Computed values

| compound | system | functional | remark | result |
|---|---|---|---|---|
| amorphous InGaZnO4 | O atom (bonded to 1 In, 1 Ga and 1 Zn; 3.26 Å from the defect) at an O vacancy (charge 0; the missing O was bonded to 3 In and 1 Ga; nearest metals In at 1.7 Å, In at 2.2 Å, Ga at 2.2 Å, In at 2.3 Å and Ga at 3.5 Å) | HSE06 on r²SCAN geometries | such values missed their lab check; a learned potential made the glass; it may ionize in a larger cell | ¹⁷O quadrupolar coupling constant C_Q 5.32 MHz |
| a-SiO2 functionalized with OH at 4.1 groups/nm² | O atom (in C7H6O; bonded to C, and to Si of the surface; accepting an H bond from O) of reacted benzaldehyde (inserted into a surface Si-O bond), 0.69 nm⁻² coverage | PBEsol ΔSCF on r²SCAN+rVV10 geometries | its lab check passed, but had no case like this; one small patch, and a learned potential made the glass; the surface is metastable, as it has a lower form; other products may be lower | O 1s binding energy (referenced to the vacuum level of the adsorbate-free surface, calibrated to one measured line) 538.45 eV; XPS chemical shift of O 1s from the substrate component 0.29 eV |